{"compound": "Al3CuNi", "space_group": "P3m1", "system": "(11-20) slab, 8.1 Å thick film", "method": "GGA-PBE", "vacuum work function [eV]": 4.58}
{"compound": "NbIrSi", "space_group": "Pnma", "system": "(001) surface, 10.9 Å film", "method": "revPBE", "vacuum work function [eV]": 3.97}
{"compound": "CGe2Si2Sn", "space_group": "P3m1", "system": "(11-20) slab, 7.5 Å thick film", "method": "LDA", "remark": "doubtful", "vacuum work function [eV]": 4.81}
{"compound": "Lu2Pd2In", "system": "(100) film, about 8 Å thick (on the ordered crystal's own axes), with Sc for the outermost Lu", "method": "GGA-PBEsol", "vacuum work function [eV]": 3.40}